amorphous Si3N4 slab terminated by NH2 (4.3 nm⁻²) and NH (4.3 nm⁻²), surface N atom (bonded to 2 H and Si, and to Mo of the adsorbate; donating 2 H bonds to N; 0.7 Å below the adsorbate-free surface's top heavy atom) beside intact adsorbed Mo(NMe2)4, coverage 0.86 per nm² / r²SCAN on r²SCAN+rVV10 geometries (remark: one small patch, and a learned potential made the glass; the surface is metastable, as it has a lower form; partly dissociated, with a bond stretched by over 18%; a bond of the surface opens) / N Bader charge (ground state) -1.69 e / q_Bader(N) with the core hole (hole charge included) -1.55 e